Simulation summary

- LaInSeTe [R3m]: BLYP theoretical direct band gap 1.714 eV
- TcAg2F6 [P-3m1]: vdW-DF3-opt2 (remark: doubtful: the average over energy may be far from the value at the Fermi level itself, and can even change the other way) density of states N(E) averaged over approximately E_F ± 0.2 eV 1.611 states/eV per atom
- AuCsC2 [P4_2/mmc]: r²SCAN+D3(BJ) ΔE_f 0.1 eV/atom
- AlAu2Cu5 [I4/mmm]: vdW-DF3-opt2 density of states N(E) averaged over approximately E_F ± 0.2 eV 0.292 states/eV per atom